Simulation summary

Boltzmann equation in r²SCAN+U+rVV10 gives NiGaAlO4 in No. 74 (temperature: 300) (remark: without scattering by spins) an average κL at room temperature (r2SCAN+U+vdW) of 41.6 W m⁻¹ K⁻¹, a minimum over directions of the lattice thermal conductivity κl at room temperature from Boltzmann transport using r2SCAN with a Hubbard U correction of 40.25 W m⁻¹ K⁻¹ and a lattice thermal conductivity anisotropy κ_max/κ_min at room temperature (r2SCAN+U, BTE) of 1.06.

Boltzmann equation in r²SCAN+U+rVV10 predicts that CrMoF6 in No. 148 (temperature: 300) (remark: without scattering by spins) has an average κL at room temperature (r2SCAN+U+vdW) of 12.5 W m⁻¹ K⁻¹, a minimum over directions of the lattice thermal conductivity κl at room temperature from Boltzmann transport using r2SCAN with a Hubbard U correction of 10.85 W m⁻¹ K⁻¹ and a lattice thermal conductivity anisotropy κ_max/κ_min at room temperature (r2SCAN+U, BTE) of 1.44.